* w-AlN, C_N-Ca_Al associate, charge +1, spin 1/2, about Cs symmetry, nucleus: N with 4 Al at 1.87 to 1.90 Å, 5.18 Å from the atom with the most spin: hybrid DFT (HSE06) (remark: this charge is never the stable one) ¹⁴N A-tensor eigenvalue of smallest magnitude -2.34 MHz, ¹⁴N HFC principal value Aii (second largest in magnitude) -2.36 MHz, ¹⁴N HFC tensor principal value of greatest magnitude -9.83 MHz, core-polarization correction to the ¹⁴N Fermi-contact hyperfine coupling 2.54 MHz
* Al7BN8 in Cm, #8, Cr_B, ordered compound, μi set to the pure elements: r2SCAN with HSE06 band edges (remark: not checked against measurements) formation energy with the Fermi level at midgap 0.17 eV, ground-state defect charge for EF − EV = Eg/2 0.00 e
* low quartz (SiO2), Al_Si-Sn_Si associate, total magnetic moment 1 μB for q = 0 and 0 μB for q = -1: HISS (remark: the pair isn't bound at some charges; this method missed its lab check) (0/−) thermodynamic transition level above the valence band edge 2.13 eV, (0/−) thermodynamic transition level below the conduction band edge 6.84 eV
* gas-phase dissociative ionization e⁻ + Pt(CO)3(SMe2) → Pt(CO)3 + Me2S⁺ + 2 e⁻: B2GP-PLYP-D3(BJ)//ωB97X-D3(BJ) (remark: not checked against measurements) reaction threshold energy from thermochemistry at 0 K 9.16 eV
* zinc-blende GaP in F-43m, Hf on Ga's site, net spin 0 μB at charge +1 and 1 μB at charge 0: hybrid DFT (HSE06) mass-weighted lattice relaxation ΔQ between the +1 and 0 charge states 1.12 amu^½ Å, maximum ionic displacement between the +1 and 0 charge states 0.04 Å
* Al substituting for In near the a-HfO2/a-In2O3 interface, 3.0 angstroms inside the In2O3 (amorphous) from interface 1: TASK (remark: one site in one model; a metastable level in HSE06; the glass itself may hold the carrier; involves a charge at which the stack's own anions bond to each other; the same calculation in HSE06 missed its lab check) (+2/+1) charge transition level above the VBM of amorphous In2O3 1.14 eV
* β-Si3N4(0001) surface with 6.0 NH2 and 6.0 NH groups per nm², etch step (*N)2SiF2 + HF(g) + H2O(g) → (*N)SiF3 + *NH + H2O(g) (HF breaking the Si-N back bond, with H2O as the proton's relay; once the site has reacted with 1 HF; the site also has a dative bond to *NH2), in-plane supercell area: 1.50 nm2: transition-state theory on HSE06-D3(BJ)//r2SCAN+rVV10 (remark: r2SCAN+rVV10 missed its lab check on barriers; a higher saddle may lie on the way; a lower path may exist) log10(k/s⁻¹) from the adsorbed state at 25 °C -9.9, log10(k/s⁻¹) from the adsorbed state at 250 °C -0.1, log10(k/s⁻¹) from the adsorbed state at 600 °C 5.1
* unsaturated bond on a Si atom bonded to three other Si atoms, close to the interface of HfO2 on Si(001), 0.7 Å into the Si from interface 2, the lower (001) face of Si against HfO2, total charge 0, reaction: Si-H → H in one of that atom's back bonds: HISS + transition-state theory with a kT/h prefactor (remark: one path at one site in one model; the same calculation in HSE06 missed its lab check) log10(kf/s⁻¹) with zero-point energy correction at 125 °C -4.7, log10(kf/s⁻¹) with zero-point energy correction at 400 °C 2.7
* wurtzite GaN in P6_3mc, #186, Be_Ga-Zn_Ga associate, total magnetic moment 0 μB for q = 0 and 1 μB for q = -1: DD-r2SCAN (remark: one charge is never the lowest (negative U); one vibration describes it poorly; the carrier changes its orbital on the way; from an extrapolated curve; such barriers missed their lab check, and real ones can be far lower) classical thermal barrier for electron capture from the 1D configuration-coordinate model, starting charge state 0 0.04 eV
* P substituting for Si at the coincidence interface of tetragonal MoSi2(110) with β-Si3N4(0001), one solute atom per 0.53 nm², matched at 3:1 surface cells, rotated by 29.9°, Si3N4 strained by 3.1% and 2.8%: RPBE (remark: not checked against measurements; an idealized interface, with no sites tried inside the Si3N4) segregation energy at the most stable site, relative to a substitutional site in bulk MoSi2 (negative = favorable segregation) -0.68 eV
* clean (010) surface of β-Ga2O3, Zr atom (in Cl3Zr; bonded to 3 Cl, and to 3 O of the surface) of reacted ZrCl4 (split into Cl3Zr (on Ga and O) and Cl (on Ga)), coverage = 0.73/nm2: HSE06 ΔSCF on r2SCAN+rVV10 geometries (remark: its lab check passed, but had no case like this; the surface is metastable, as it has a lower form; its calibration, in a metal, may not carry over; other products may be lower; less sure for a transition metal in a compound) Zr 3d5/2 core ionization energy (relative to the vacuum level of the surface with no adsorbate, calibrated using one experimental peak) 187.51 eV
* Pt at the coincidence interface of Cu(111) with Ta-terminated WC-type TaN(0001), one solute atom per 0.66 nm², matched at 4:3 surface cells, rotated by 30°, TaN strained by -0.6% and -0.6%: DFT (r2SCAN) (remark: not checked against measurements; an idealized interface, with no sites tried inside the TaN) segregation energy at the preferred site with respect to the substitutional position in bulk Cu (negative = exothermic) -0.39 eV
* gas-phase conversion of ScHBr2 to ScH2Br via protonolysis by H2 with release of HBr: collision-limit rate theory on CCSD(T)//ωB97X-D3(BJ) (remark: the same calculation in ωB97M-V missed its lab check on rates; no saddle was found, and the real rate may be far lower) log10 of an upper limit on the rate constant (cm³ molecule⁻¹ s⁻¹) at 100 °C in the high-pressure limit -39.3, log10 of an upper limit on the rate constant (cm³ molecule⁻¹ s⁻¹) at 200 °C in the high-pressure limit -32.6, log10 of an upper limit on the rate constant (cm³ molecule⁻¹ s⁻¹) at 300 °C in the high-pressure limit -28.3, log10 of an upper limit on the rate constant (cm³ molecule⁻¹ s⁻¹) at 400 °C in the high-pressure limit -25.3
* Zn4SeS3 in P-43m, #215, Pb_Zn, ordered compound, μi set to the pure elements: hybrid DFT (HSE06) (remark: not checked against measurements) formation energy with the Fermi level at midgap 2.33 eV, ground-state defect charge for EF − EV = Eg/2 0.00 e, defect formation energy ΔHD,q (q = +2, EF = EV) 0.71 eV, defect formation energy ΔHD,q (q = +1, EF = EV) 1.32 eV, defect formation energy ΔHD,q (q = 0, EF = EV) 2.33 eV
* pristine (-111) facet of m-ZrO2, surface Zr atom (bonded to 6 O, and to Cl of the adsorbate; 1.3 Å below the adsorbate-free surface's top heavy atom; one of 3 alike) beside intact adsorbed TiCl4, coverage = 0.75/nm2: r2SCAN+rVV10 shortest Zr-O bond distance 2.03 Å, maximum Zr–O bond length 2.20 Å, distance from surface Zr to the bonded Cl atom of the adsorbate 2.79 Å
* the gas-phase dissociative electron attachment e⁻ + SbH2(NiPr2) → SbH2 + NiPr2⁻: r2SCAN-D4//ωB97X-D3(BJ) (remark: not checked against measurements) reaction threshold energy from thermochemistry at 0 K 1.05 eV
* hexagonal La2O3 in P-3m1, Al on La's site next to Al on La's site, charge 0, Ci but nearly C2h symmetry, local vibrational mode: the 3rd highest of 7: DFT (r2SCAN) fraction of the mode's kinetic energy on an O atom 1.77 Å from the defect's Al (larger fraction of 2 such atoms) 0.27, mode kinetic energy fraction on O at 1.77 Å from the defect Al atom (lower value of 2 such neighbors) 0.26, mode kinetic energy fraction on the second of the defect's two Al atoms 0.21, fraction of the mode's kinetic energy on one of the two Al atoms of the defect 0.21, tilt of the oscillation direction away from the c-axis for the other Al atom of the defect complex 80 °
* IrCl(CO)3* → Ir(CO)3* + Cl* elementary reaction on Si-terminated IrSi ((011) facet, axes b < a < c) with an Ir precoverage of 19.1 per nm², periodic surface cell of 1.57 square nanometres: rev-vdW-DF2 Ir–Cl distance in the transition state, breaking bond 2.90 Å, TS imaginary mode frequency with a frozen slab (absolute value) 73 cm⁻¹, q_Bader(ads) at the TS -0.81 e, ZPE correction to the forward barrier -0.02 eV
* PtSSe (S-Pt-Se from the top) on HfS2 halfway between AbC AcB and AbC BaC stacking, stacking listed bottom to top, anions in uppercase, layers strained to a common in-plane lattice constant: rev-vdW-DF2 (remark: not checked against measurements; sensitive to the choice of valence shells) E − E(AbC AcB) 21.61 meV per unit cell, van der Waals gap (distance between facing atomic planes) 3.162 Å
* AlClI2(ads) → AlI2(ads) + Cl(ads) on Al/Cu-terminated η2-CuAl(001) in the b < c < a axis setting: r2SCAN+rVV10//rev-vdW-DF2 (remark: this method puts whole depositions too far uphill) ΔE of reaction with adsorbates at infinite separation 0.11 eV
* cubic Y2O3 in Ia-3, Co on Y's site, on the Y site with 6 O neighbours at a mean 2.28 Å, net spin 3 μB at charge +1 and 4 μB at charge 0, in a metastable form at charge +1: DD-r2SCAN (remark: the same atoms are lower as another defect; the host also self-traps holes; such barriers missed their lab check, and real ones can be far lower) ΔEb for h⁺ capture (Marcus), initial charge state 0 0.00 eV
* water-induced Ta–O bond scission in aqueous TaO(OH)2-OTaO(OH)2 (a molecular model of Ta2O5), no additional explicit H2O molecules, 1 mol/L etchant, hydrolytic route: LC-ωPBE-D3(BJ)/SMD//B3LYP-D4 (remark: this method missed its lab check; the metal has fewer neighbors than in many solids, so may react far more easily than its film; the metal may hold too few waters; ωB97M-V's barriers on metals are below measured ones; forms with a further bridge, which can be much lower, were left out) activation free energy at 25 °C (largest rise from the reactants or any earlier minimum) 48.6 kJ mol⁻¹, common logarithm of the transition-state theory (TST) rate per bond per second in pure water at 25 °C 4.3
* amorphous Ga-Zn oxide (Ga:Zn = 1:1), O atom (bonded to 2 Ga and 1 Zn; 2.92 Å from the defect) at an O vacancy (charge 0; the missing O was bonded to 3 Ga; nearest metals Ga at 1.6 Å, Ga at 1.7 Å, Ga at 2.4 Å, Zn at 3.0 Å and Zn at 3.4 Å): HSE06 on r2SCAN geometries (remark: such values missed their lab check; a learned potential made the glass; the sign means little, as η is near 1) ¹⁷O C_Q -5.35 MHz
* gas-phase dissociation SbH(tBu)2 → Sb(tBu)2 + H: PBE0-D3(BJ)//ωB97X-D3(BJ) (remark: not checked against measurements) bond cleavage energy at 0 K 2.74 eV